Calculations on BaSnP2O8 (C2/m) (uniaxial [001] strain of +1.6%) with LDA yield an electron effective mass m* of 0.63 m_0.

With GGA-PBE, we obtain for CaCN2 (R-3m) (uniaxial [11-20] strain of +1.2%) an electron effective mass m* of 0.62 m_0.

Calculations on LiBiF6 (R-3) with r²SCAN yield an electron effective mass m* of 1.23 m_0.

With LDA, we obtain for Cd2VAsO7 (C2/m) (+1.8% [100]/[010] shear strain) an electron effective mass m* of 1.92 m_0.

With PBE+D3(BJ), we obtain for NaLiBa2Sb2 (P-62m) an electron effective mass m* of 0.24 m_0.

With GGA-PBEsol, we obtain for Pb2TiSnO6 (Pmm2) an electron effective mass m* of 0.59 m_0.

Calculations on PbCdS2 (I4/mcm) (cell parameters taken from PbHgS2) with GGA-PBE yield an electron effective mass m* of 0.27 m_0.

Calculations on ordered W0.75Mo0.25O3 (Pmm2) (biaxially strained by -0.8% in the (001) plane) with GGA-PBE (remark: doubtful) yield an electron effective mass m* of 0.25 m_0.